Computed values

fluorinated m-ZrO<sub>2</sub>(-111), F areal density 18.0 × 10¹⁴ cm⁻², reaction Zr* + 4 F* + 3 Si(CH3)3(OCH3)(g) → Zr vacancy + ZrF(OCH3)3(g) + 3 SiF(CH3)3(g) at a top Zr atom (originally bonded to already come out onto the surface, 6.4 Å from its site, and has 6 F), 1.33 nm² cell of a rebuilt version of the surface by ωB97M-V//r²SCAN+rVV10 (remark: r2SCAN+rVV10 missed its lab check on which materials etch; the surface has many rebuilt forms, and lower ones may exist; the surface is metastable, as it has a lower form) => overall reaction energy per atom removed 2.27 eV
bare β-Si3N4(0001), reaction GaMe3 → GaMe2* + Me* (dissociative adsorption), 1.50 nm² cell by r²SCAN+rVV10 => length of the new Ga-N bond in the product 1.91 Å, length of the new C-Si bond in the product 1.85 Å
an extra Au atom in amorphous As2Se3, charge 0, mean over cells' lowest sites by DD-PBE0 on r²SCAN geometries (remark: not checked against measurements; a learned potential made the glass; the guest binds to a flaw of the glass in some cells; charge or spin leaves the guest in some cells) => solution energy (against a free Au atom) -2.38 eV
α-cristobalite SiO2(101) with 4.9 Si-H per nm², recoil ejection of SiH from the surface, 1.63 nm² cell, 0 K, initial velocity along the outward normal given to the whole SiH unit, which is anchored by 3 Si-O bonds and whose Si sits 1.35 Å below the top atom by r²SCAN+rVV10 on r²SCAN geometries (remark: not checked against measurements) => frozen-atom removal energy (to take neutral SiH far away with every atom frozen) 16.46 eV
(0001) face of ruthenium with one sulfur atom incorporated substitutionally in its first atomic layer by rev-vdW-DF2 (remark: this method missed its lab check on pure metals) => substitution energy (S taken from gaseous H2S minus H2, Ru returned to solid Ru) -0.71 eV, segregation energy (from the like site 4.2 Å deep, negative if this site is favored) -2.51 eV
monoclinic HfO2 (P21/c), Be migration by the interstitial mechanism, path: the lowest for long-range travel along one line, charge +2 by GGA-PBEsol (remark: a rival form or path lies close; not checked against measurements) => migration volume (positive if pressure raises the barrier) 2.8 Å³, slope of the migration barrier with tensile biaxial strain in the (001) plane 6 meV/%, slope of the migration barrier with tensile strain under uniaxial stress along [100] -22 meV/%
a-InGaZnO<sub>4</sub> (cooling rate 3 K/ps), O atom (bonded to 2 Ga and 1 Zn; 2.88 Å from the defect) at an O vacancy (charge +2; the missing O was bonded to 1 In, 1 Ga and 1 Zn; nearest metals Zn at 2.2 Å, Ga at 2.5 Å, In at 2.7 Å, Ga at 3.2 Å and In at 3.4 Å) by r²SCAN (remark: such values missed their lab check; a learned potential made the glass) => quadrupole coupling C_Q of ¹⁷O 4.73 MHz, field-gradient asymmetry η 0.21
clean Si<sub>0.5</sub>Ge<sub>0.5</sub>(001)-(2×1), coherently strained to the Si lattice constant (−2.0%), reaction SiH4(g) → SiH3* + H* (dissociative adsorption; SiH3 goes to the Si atom and H to the Ge atom) at the two atoms of one dimer (bare Si and bare Ge), A = 2.36 nm² per surface cell by RPBE//r²SCAN+rVV10 (remark: r2SCAN+rVV10 missed its lab check on barriers; one random arrangement of the alloy) => activation barrier (from the adsorbed state) 0.43 eV, transition-state energy (relative to the separated reactants) 0.66 eV, reverse barrier 1.88 eV, overall barrier (largest rise from any state to a later one) 0.66 eV
a-In-Zn-O (cation ratio In:Zn = 1:1), Zn atom (bonded to 4 O; 2.56 Å from the defect) at interstitial H (charge +1; as a hydroxyl; nearest metals Zn at 2.4 Å, Zn at 2.6 Å, In at 2.6 Å, In at 2.8 Å and In at 3.0 Å) by r²SCAN (remark: not checked against measurements; a learned potential made the glass; without the cell's charged background, about 0.2 eV higher per unit of positive charge; with the core hole its sign may differ) => initial-state Zn 1s binding-energy shift (relative to its element's mean in the defect-free film) 0.39 eV, initial-state Zn 1s binding-energy shift (relative to the same atom without the defect) 0.18 eV
B2 AlNi, P<sub>Al</sub> defect by RPBE (remark: not checked against measurements) => isotropic principal value of the elastic dipole (positive if it expands the crystal) -1.8 eV
reaction Ir(cyclo[CH2CHCHCHCHCH])(EtCp)* → Ir(EtCp)* + cyclo[CH2CHCHCHCHCH]* on Ir(211) by r²SCAN+rVV10//rev-vdW-DF2 (remark: this method puts whole depositions too far uphill) => reaction energy (each species adsorbed separately) -0.80 eV
a regular Si-O bond near the interface of amorphous SiO2 on amorphous InGaZnO4, 0.1 Å into the amorphous InGaZnO4 from interface 2, total charge 0, reaction: Si-O + H2 → Si-H + H-O by r²SCAN+rVV10 (remark: one path at one site in one model; an end point may not be fully relaxed; more than one step, with one saddle converged; not checked against measurements) => energy of the transition state relative to the neutral site alone and H2 in the gas 1.95 eV
reaction MoH2(EtCp)2(g) + 4 H2(g) → Mo(s) + 7 C2H4(g) by CCSD(T) with measured sublimation enthalpies => reaction enthalpy at 298 K 2.12 eV
reaction Ru(C6H6)(chd)(g) + 2 SiHCl3(g) → RuSi(s) + 2 C6H6(g) + SiCl4(g) + H2(g) + 2 HCl(g), chd: 1,3-cyclohexadiene by ωB97M(2) with measured sublimation enthalpies and rev-vdW-DF2's formation energy of the solid (remark: the same calculation in ωB97M-V missed its lab check) => reaction enthalpy at 298 K -0.22 eV
elementary step MoO<sub>2</sub>Cl<sub>2</sub>* → MoO<sub>2</sub>Cl* + Cl* on Si-terminated MoSi<sub>2</sub>(112) (tetragonal phase) at an initial Cl* coverage of 8.1 nm⁻², in-plane cell area 1.24 nm² by harmonic transition-state theory on optB88-vdW//rev-vdW-DF2 (remark: the same calculation in rev-vdW-DF2 missed its lab check on clean surfaces' barriers; the surface itself rearranges; the layer rearranges into a higher form than its reference, and a lower one may exist; it may split as it lands; the layer has a lower arrangement that the search missed; may include a further rebuilding of the surface; no saddle was found on the path; may be too fast, as any rise to the separated fragments isn't counted) => log10 of the forward rate constant in s⁻¹ (200 °C) 9.2, log10 of the forward rate constant in s⁻¹ (300 °C) 10.0, log10 of the forward rate constant in s⁻¹ (400 °C) 10.6
pair of neutral Ne and Si atoms in vacuum, ΔE = E<sub>pair</sub> − ΣE_atom, lowest electronic state identified by scalar-relativistic CCSD(T) (remark: not checked against measurements) => interaction energy (0.1 Å apart) 10477.5 eV, interaction energy (0.125 Å apart) 7360.6 eV, interaction energy (0.15 Å apart) 5444.5 eV, interaction energy (0.2 Å apart) 3257.4 eV, interaction energy (0.25 Å apart) 2069.2 eV, interaction energy (0.3 Å apart) 1369.4 eV